Relaxed structures from a DFT study of Zn on Ga's site at the P core of the 30° Shockley partial in GaP (F-43m)

They can include metastable forms and reference structures, such as a clean host or a free molecule. Learned potentials proposed many of the starting structures, and made any amorphous part.

The defect in the dipole's cell (Ga287P288Zn, charge -2, net moment 1 μB), relaxed in r2SCAN:
576
Lattice="20.6184 -18.908 0.9328 19.5518 18.908 -0.8187 0 0 15.4207" pbc="T T T"
P 12.013 9.042 -0.345
Ga 27.624 9.837 -0.273
P 16.533 5.895 -0.177
Ga 25.441 6.676 -0.195
P 18.739 9.033 -0.156
P 25.413 9.031 -0.198
Ga 14.257 9.821 -0.224
P 14.284 12.188 -0.198
Ga 16.592 3.536 -0.115
Ga 23.286 3.532 -0.093
P 23.223 5.889 -0.145
Ga 18.762 6.674 -0.145
Ga 20.967 9.817 -0.149
P 20.97 12.174 -0.114
Ga 16.527 12.969 -0.124
Ga 23.192 12.964 -0.139
P 23.213 15.315 -0.068
Ga 14.629 0.392 0.034
Ga 21.184 0.385 0.041
P 16.588 15.33 -0.04
Ga 18.832 16.132 -0.012
P 12.482 -0.446 0.1
Ga 25.825 -2.746 0.229
Ga 12.488 -2.809 0.262
P 28.167 -6.668 0.387
Ga 10.32 -6.058 0.444
P 10.347 -3.751 0.447
P 30.425 -3.447 0.388
Ga 30.407 -5.835 0.48
P 8.071 -6.735 0.576
Ga 5.865 -2.77 0.689
Ga 32.694 -2.701 0.827
P 5.922 -0.429 0.867
Ga 3.788 0.399 0.933
P 39.624 -0.408 1.07
Ga 37.43 0.395 1.124
P 32.867 -0.355 1.23
P 4.076 2.759 1.17
Ga 6.363 3.518 1.278
P 6.387 5.898 1.329
Ga 33.166 3.602 1.444
P 33.202 5.95 1.48
Ga 8.639 6.66 1.501
P 9.205 -0.585 1.591
P 10.982 2.69 1.625
P 30.952 2.887 1.61
Ga 28.76 6.733 1.611
P 28.745 9.075 1.633
Ga 10.893 9.86 1.557
Ga 13.2 3.523 1.727
P 13.161 5.891 1.655
P 26.56 5.903 1.724
Ga 15.396 6.675 1.735
P 15.386 9.04 1.716
Ga 24.304 9.821 1.738
P 17.725 2.748 1.836
P 24.405 2.748 1.839
Ga 19.946 3.532 1.847
Ga 26.614 3.542 1.777
P 19.886 5.89 1.791
Ga 22.109 6.675 1.783
P 22.082 9.032 1.774
Ga 17.621 9.821 1.769
P 17.637 12.182 1.805
P 24.302 12.175 1.769
Ga 19.87 12.972 1.824
P 28.886 -0.39 1.882
Ga 11.298 0.346 1.946
Ga 24.533 0.389 1.937
P 19.919 15.331 1.905
Ga 22.15 16.136 1.889
P 15.668 -0.401 2.011
P 22.323 -0.403 1.973
Ga 17.868 0.391 1.979
P 18.009 -16.143 2.124
Ga 20.237 -15.348 2.097
P 20.233 -3.544 2.106
Ga 15.777 -2.76 2.122
Ga 22.455 -2.76 2.109
P 20.298 -12.984 2.169
Ga 15.866 -12.183 2.223
Ga 22.534 -12.202 2.184
P 15.869 -9.827 2.245
P 22.551 -9.836 2.206
Ga 18.09 -9.045 2.204
P 18.068 -6.686 2.186
P 24.777 -6.689 2.221
Ga 20.29 -5.903 2.172
P 13.578 -3.566 2.205
P 26.972 -3.535 2.198
Ga 29.204 -2.709 2.239
Ga 30.939 0.628 2.242
Ga 24.788 -9.053 2.251
Ga 13.614 -5.921 2.253
Ga 27.014 -5.897 2.289
Ga 9.195 -2.857 2.286
P 29.279 -9.862 2.39
Ga 11.424 -9.08 2.366
P 11.412 -6.739 2.387
P 31.533 -6.665 2.442
Ga 6.964 -5.932 2.518
P 6.975 -3.591 2.571
Ga 33.785 -5.911 2.652
P 33.838 -3.548 2.736
Zn 7.223 0.388 2.673
Ga 36.105 -2.778 2.83
P 2.723 -0.406 2.865
Ga 0.536 0.399 2.92
P 36.332 -0.419 3.035
Ga 34.143 0.362 3.13
P 7.517 2.699 3.181
P 34.248 2.752 3.329
Ga 32.098 6.725 3.427
Ga 9.757 3.456 3.473
Ga 29.886 3.699 3.549
P 9.783 5.851 3.454
P 29.859 6.021 3.541
P 12.019 9.051 3.51
Ga 12.013 6.67 3.558
Ga 14.259 9.831 3.632
Ga 27.634 9.846 3.578
P 14.353 2.744 3.694
P 27.727 2.759 3.697
Ga 16.582 3.529 3.743
P 16.529 5.891 3.679
P 23.23 5.893 3.709
Ga 18.76 6.674 3.711
Ga 25.447 6.687 3.657
P 18.742 9.034 3.699
P 25.419 9.042 3.655
Ga 20.971 9.822 3.706
P 14.28 12.199 3.66
P 20.983 12.182 3.739
Ga 16.524 12.973 3.735
Ga 23.21 12.979 3.713
Ga 27.8 0.376 3.826
P 21.073 2.745 3.785
Ga 23.287 3.533 3.761
P 16.578 15.334 3.826
P 23.259 15.335 3.783
Ga 18.821 16.132 3.847
P 19 -0.4 3.909
P 25.604 -0.404 3.903
Ga 14.491 0.389 3.903
Ga 21.204 0.388 3.89
P 21.336 -16.14 4.016
Ga 23.587 -15.356 4.033
Ga 19.108 -2.758 4.023
P 12.278 -0.418 3.967
Ga 16.905 -15.35 4.069
P 16.964 -12.984 4.135
P 23.647 -12.987 4.111
Ga 19.188 -12.198 4.104
P 19.201 -9.834 4.129
Ga 21.43 -9.051 4.129
P 21.411 -6.689 4.109
Ga 16.95 -5.904 4.114
Ga 23.642 -5.908 4.134
P 16.897 -3.546 4.052
P 23.586 -3.548 4.06
Ga 12.436 -2.771 4.116
Ga 25.815 -2.755 4.092
Ga 25.894 -12.207 4.179
P 25.917 -9.834 4.191
Ga 14.758 -9.047 4.183
P 14.736 -6.694 4.172
P 28.171 -6.666 4.242
P 30.439 -3.444 4.239
P 12.546 -9.842 4.27
Ga 28.161 -9.048 4.293
Ga 10.271 -5.904 4.297
Ga 30.412 -5.833 4.333
P 10.231 -3.537 4.287
P 8.066 -6.715 4.427
Ga 5.933 -2.744 4.555
P 6.14 -0.4 4.643
Ga 32.73 -2.733 4.67
Ga 31.007 0.625 4.723
Ga 3.941 0.382 4.764
P 39.58 -0.407 4.941
Ga 37.383 0.396 5.007
P 4.098 2.757 5.012
P 33.055 -0.412 5.076
Ga 6.374 3.527 5.066
P 6.395 5.902 5.179
Ga 33.186 3.609 5.278
P 33.21 5.956 5.334
Ga 8.646 6.658 5.347
P 30.988 2.871 5.426
Ga 10.893 9.862 5.412
P 10.953 2.694 5.476
P 13.155 5.883 5.513
Ga 28.755 6.744 5.491
P 28.742 9.086 5.496
Ga 13.185 3.51 5.588
Ga 26.605 3.547 5.613
P 19.885 5.889 5.645
P 26.556 5.908 5.579
Ga 15.391 6.671 5.591
Ga 22.109 6.673 5.636
P 15.385 9.037 5.569
P 22.081 9.03 5.629
Ga 17.622 9.819 5.623
Ga 24.302 9.818 5.594
P 24.297 12.169 5.628
P 29.062 -0.34 5.728
P 17.724 2.747 5.689
P 24.398 2.749 5.695
Ga 19.945 3.53 5.701
P 17.642 12.18 5.657
Ga 19.875 12.973 5.675
Ga 22.164 16.141 5.728
P 15.659 -0.401 5.828
P 22.3 -0.405 5.842
Ga 17.861 0.39 5.811
Ga 24.501 0.389 5.816
P 19.93 15.332 5.752
Ga 11.134 0.357 5.898
P 17.999 -16.142 5.983
Ga 20.231 -15.347 5.952
P 20.296 -12.983 6.024
Ga 22.532 -12.198 6.036
P 18.065 -6.685 6.045
Ga 20.287 -5.904 6.029
P 13.563 -3.558 6.037
P 20.228 -3.545 5.966
Ga 15.764 -2.758 5.966
Ga 22.449 -2.762 5.967
Ga 15.871 -12.178 6.077
P 15.87 -9.823 6.104
P 22.553 -9.832 6.06
Ga 18.09 -9.043 6.061
Ga 24.791 -9.049 6.107
P 24.785 -6.682 6.076
Ga 13.609 -5.912 6.098
Ga 27.024 -5.886 6.143
P 26.994 -3.518 6.05
Ga 29.233 -2.677 6.087
P 29.282 -9.863 6.245
Ga 11.418 -9.064 6.197
P 11.402 -6.719 6.193
P 31.531 -6.663 6.299
Ga 9.168 -2.84 6.309
Ga 6.959 -5.947 6.382
Ga 33.782 -5.908 6.517
P 6.962 -3.611 6.454
P 33.826 -3.544 6.615
Ga 36.09 -2.766 6.696
P 2.758 -0.399 6.668
Ga 0.565 0.4 6.74
Ga 7.103 0.371 6.662
P 9.201 -0.575 6.785
P 36.265 -0.402 6.929
Ga 34.058 0.42 7.05
P 7.463 2.72 7.027
P 34.237 2.785 7.193
Ga 9.753 3.436 7.337
P 9.767 5.836 7.312
Ga 32.091 6.729 7.278
Ga 29.893 3.595 7.383
P 29.874 5.952 7.385
Ga 12.004 6.66 7.412
P 12.014 9.044 7.365
Ga 27.624 9.845 7.437
P 14.362 2.738 7.549
P 27.709 2.775 7.542
P 16.531 5.895 7.533
Ga 25.441 6.679 7.515
P 25.414 9.034 7.512
Ga 14.258 9.822 7.486
P 14.286 12.19 7.513
Ga 27.877 0.422 7.619
P 21.068 2.743 7.642
Ga 16.583 3.534 7.596
Ga 23.284 3.532 7.618
P 23.223 5.89 7.566
Ga 18.761 6.675 7.566
P 18.741 9.035 7.554
Ga 20.969 9.821 7.561
P 20.976 12.18 7.596
Ga 16.529 12.97 7.586
Ga 23.201 12.973 7.569
P 23.233 15.33 7.642
P 25.664 -0.392 7.729
P 16.593 15.331 7.67
Ga 18.837 16.133 7.696
P 12.4 -0.42 7.802
P 18.963 -0.4 7.768
Ga 14.568 0.382 7.756
Ga 21.175 0.384 7.752
P 21.345 -16.139 7.863
Ga 23.594 -15.352 7.87
Ga 16.906 -15.346 7.93
P 16.879 -3.542 7.907
P 23.595 -3.543 7.911
Ga 19.094 -2.757 7.878
Ga 25.826 -2.746 7.939
P 16.964 -12.982 7.992
P 23.649 -12.985 7.96
Ga 19.189 -12.197 7.96
Ga 25.896 -12.21 8.028
P 19.204 -9.834 7.983
P 25.917 -9.837 8.047
Ga 21.433 -9.05 7.984
Ga 14.748 -9.043 8.038
P 14.721 -6.687 8.026
P 21.417 -6.688 7.962
Ga 16.938 -5.9 7.969
Ga 23.647 -5.904 7.987
Ga 12.453 -2.778 7.972
P 12.528 -9.825 8.12
Ga 28.161 -9.051 8.147
P 28.168 -6.669 8.099
P 30.425 -3.448 8.099
Ga 10.312 -6.007 8.162
Ga 30.408 -5.835 8.19
P 10.306 -3.697 8.162
P 8.072 -6.728 8.285
Ga 5.897 -2.761 8.409
Ga 32.694 -2.702 8.537
P 5.973 -0.396 8.585
Ga 3.809 0.401 8.643
P 39.633 -0.407 8.778
Ga 37.437 0.395 8.833
P 32.866 -0.355 8.94
P 4.066 2.764 8.874
Ga 6.342 3.524 8.943
P 6.387 5.897 9.038
Ga 33.166 3.603 9.152
P 33.202 5.952 9.186
Ga 8.642 6.652 9.206
P 10.972 2.688 9.334
P 30.953 2.888 9.32
Ga 28.76 6.734 9.321
P 28.745 9.076 9.341
Ga 10.892 9.857 9.267
Ga 13.194 3.517 9.437
P 13.157 5.886 9.366
P 26.56 5.903 9.434
Ga 15.393 6.673 9.446
P 15.384 9.038 9.426
Ga 24.301 9.816 9.449
P 17.719 2.746 9.546
P 24.405 2.748 9.548
Ga 26.614 3.542 9.486
P 19.883 5.888 9.502
Ga 22.106 6.672 9.494
P 22.08 9.03 9.485
Ga 17.62 9.82 9.479
P 17.638 12.182 9.515
P 24.296 12.169 9.481
Ga 19.871 12.972 9.534
P 9.143 -0.59 9.576
P 28.886 -0.39 9.593
Ga 24.533 0.389 9.645
Ga 19.941 3.529 9.557
P 19.923 15.332 9.615
Ga 22.156 16.135 9.596
P 15.64 -0.4 9.727
P 22.322 -0.403 9.679
Ga 11.235 0.348 9.701
Ga 17.847 0.389 9.691
P 18.012 -16.143 9.834
Ga 20.24 -15.348 9.804
P 20.232 -3.545 9.813
Ga 15.761 -2.757 9.834
Ga 22.454 -2.76 9.817
P 20.299 -12.985 9.878
Ga 15.866 -12.182 9.931
Ga 22.534 -12.202 9.89
P 22.552 -9.837 9.916
Ga 18.09 -9.044 9.912
P 18.067 -6.686 9.893
P 24.778 -6.689 9.932
Ga 20.289 -5.904 9.88
P 13.558 -3.553 9.911
P 26.972 -3.536 9.908
Ga 29.204 -2.709 9.949
P 15.869 -9.826 9.952
Ga 24.788 -9.054 9.961
Ga 13.606 -5.91 9.964
Ga 27.014 -5.898 10
Ga 30.939 0.629 9.951
P 29.279 -9.868 10.101
Ga 11.42 -9.067 10.075
P 11.403 -6.723 10.098
Ga 9.178 -2.848 10.066
P 31.532 -6.668 10.153
Ga 6.96 -5.951 10.23
P 6.971 -3.612 10.292
Ga 33.785 -5.912 10.362
P 33.838 -3.549 10.446
Ga 36.104 -2.778 10.538
Ga 7.232 0.372 10.489
P 2.736 -0.405 10.574
Ga 0.541 0.398 10.63
P 36.332 -0.419 10.741
Ga 34.143 0.362 10.837
P 7.482 2.719 10.883
P 34.249 2.752 11.037
Ga 32.099 6.723 11.133
Ga 9.764 3.433 11.188
P 9.771 5.832 11.17
P 29.859 6.02 11.249
P 12.013 9.041 11.222
Ga 29.886 3.698 11.258
Ga 12.006 6.657 11.268
Ga 14.255 9.825 11.342
Ga 27.635 9.836 11.289
P 14.347 2.736 11.406
P 27.726 2.758 11.407
P 16.525 5.887 11.389
P 23.229 5.891 11.419
Ga 18.757 6.671 11.422
Ga 25.446 6.684 11.367
P 18.74 9.032 11.409
P 25.418 9.038 11.365
Ga 20.969 9.819 11.416
P 14.277 12.194 11.37
Ga 16.521 12.97 11.445
Ga 23.206 12.972 11.425
Ga 27.799 0.375 11.536
P 21.073 2.744 11.493
Ga 16.578 3.525 11.454
Ga 23.286 3.532 11.47
P 20.979 12.18 11.451
P 16.575 15.332 11.534
P 23.25 15.332 11.5
P 19.002 -0.402 11.61
P 25.604 -0.404 11.612
Ga 14.476 0.38 11.637
Ga 21.206 0.387 11.596
Ga 18.817 16.131 11.555
P 21.336 -16.14 11.727
Ga 23.582 -15.351 11.74
Ga 19.108 -2.76 11.73
P 12.252 -0.42 11.727
Ga 16.906 -15.35 11.778
P 16.964 -12.985 11.844
P 23.644 -12.985 11.822
Ga 19.188 -12.198 11.813
P 19.201 -9.834 11.838
Ga 21.43 -9.052 11.839
P 21.411 -6.69 11.817
Ga 16.951 -5.905 11.821
Ga 23.642 -5.908 11.843
P 16.898 -3.549 11.756
P 23.586 -3.549 11.768
Ga 12.434 -2.772 11.839
Ga 25.815 -2.755 11.801
Ga 25.891 -12.209 11.888
P 25.916 -9.836 11.902
Ga 14.759 -9.048 11.89
P 14.737 -6.696 11.875
P 30.439 -3.445 11.949
P 12.547 -9.845 11.972
Ga 28.161 -9.051 12.003
P 28.171 -6.668 11.953
Ga 10.273 -5.916 12.03
Ga 30.412 -5.835 12.043
P 10.233 -3.55 12.044
P 8.067 -6.726 12.14
Ga 5.931 -2.788 12.262
Ga 32.73 -2.733 12.379
P 6.118 -0.423 12.412
Ga 31.005 0.625 12.433
Ga 3.905 0.39 12.496
P 39.575 -0.407 12.645
Ga 37.378 0.397 12.713
P 4.084 2.758 12.728
P 33.055 -0.412 12.784
Ga 6.35 3.527 12.805
P 6.391 5.899 12.891
Ga 33.186 3.608 12.987
P 33.21 5.954 13.041
P 30.988 2.871 13.136
Ga 8.643 6.654 13.062
Ga 10.892 9.858 13.123
P 10.937 2.664 13.209
P 13.146 5.87 13.225
Ga 28.755 6.739 13.202
P 28.743 9.079 13.208
Ga 13.182 3.495 13.301
Ga 26.605 3.545 13.323
P 26.555 5.905 13.29
Ga 15.386 6.663 13.301
Ga 22.109 6.671 13.346
P 15.38 9.03 13.279
P 22.079 9.028 13.339
Ga 17.618 9.814 13.334
Ga 24.301 9.812 13.304
P 24.292 12.163 13.34
P 29.061 -0.341 13.437
P 17.728 2.746 13.398
P 24.398 2.747 13.405
Ga 19.948 3.53 13.41
P 19.886 5.888 13.355
P 17.637 12.176 13.367
Ga 19.87 12.968 13.386
Ga 22.149 16.136 13.444
P 15.688 -0.408 13.53
P 22.301 -0.406 13.549
Ga 17.882 0.39 13.516
Ga 24.502 0.388 13.525
P 19.919 15.328 13.462
P 17.998 -16.142 13.693
Ga 20.23 -15.347 13.664
P 20.294 -12.983 13.734
Ga 22.53 -12.198 13.749
Ga 20.288 -5.905 13.738
P 13.58 -3.572 13.743
P 20.23 -3.546 13.673
Ga 15.779 -2.765 13.676
Ga 22.45 -2.762 13.676
Ga 11.165 0.342 13.717
Ga 15.871 -12.18 13.786
P 15.871 -9.825 13.811
P 22.552 -9.832 13.771
Ga 18.091 -9.044 13.77
Ga 24.79 -9.049 13.817
P 18.067 -6.687 13.753
P 24.784 -6.682 13.786
Ga 13.619 -5.926 13.807
P 26.993 -3.518 13.76
Ga 29.232 -2.678 13.797
Ga 11.425 -9.087 13.905
P 11.416 -6.748 13.902
Ga 27.023 -5.886 13.853
P 29.28 -9.867 13.956
P 31.529 -6.666 14.009
Ga 6.958 -5.968 14.091
Ga 9.165 -2.894 14.072
Ga 33.78 -5.91 14.227
P 6.953 -3.631 14.172
P 33.825 -3.545 14.325
Ga 36.088 -2.766 14.405
P 2.729 -0.403 14.385
Ga 0.543 0.401 14.449
Ga 7.061 0.379 14.44
P 36.264 -0.402 14.637
P 9.161 -0.608 14.75
Ga 34.056 0.42 14.759
P 7.457 2.721 14.752
P 34.235 2.785 14.904
P 9.763 5.838 15.028
Ga 32.093 6.721 14.989
Ga 9.752 3.443 15.063
Ga 29.893 3.593 15.094
P 29.874 5.949 15.097
Ga 12.003 6.659 15.125
Ga 27.877 0.421 15.33
P 14.371 2.74 15.259
P 27.708 2.774 15.253
P 25.663 -0.392 15.439
P 21.071 2.743 15.352
P 18.976 -0.4 15.476
P 21.34 -16.139 15.576
Ga 23.591 -15.353 15.599
Ga 16.905 -15.345 15.64
P 16.89 -3.547 15.617
P 23.595 -3.543 15.622
Ga 19.102 -2.758 15.588
P 16.963 -12.981 15.702
P 23.646 -12.986 15.673
Ga 19.188 -12.197 15.671
Ga 25.893 -12.212 15.746
P 19.203 -9.833 15.694
Ga 14.751 -9.051 15.748
Ga 21.432 -9.05 15.696
P 14.729 -6.695 15.736
P 21.416 -6.687 15.673
Ga 16.944 -5.905 15.679
Ga 23.647 -5.904 15.697
P 12.533 -9.836 15.832
P 25.916 -9.837 15.756
Ga 28.159 -9.05 15.858
